Within harmonic transition-state theory on RPBE//rev-vdW-DF2, Mo(N(CH$_{3}$)$_{2}$)4* → Mo(CH$_{3}$NCH$_{2}$)(N(CH$_{3}$)$_{2}$)3* + H* on Mo(321) with 5.4 CH$_{3}$ nm⁻² preadsorbed (supercell area of 1.67 nm²) (remark: the layer rearranges into a higher form than its reference, and a lower one may exist; the search may have missed a lower arrangement of the layer; may be too fast, as any rise to the separated fragments isn't counted) is found to have a log10(reaction probability per collision from the gas) at 300 °C, site blocking by the layer ignored of -35.0.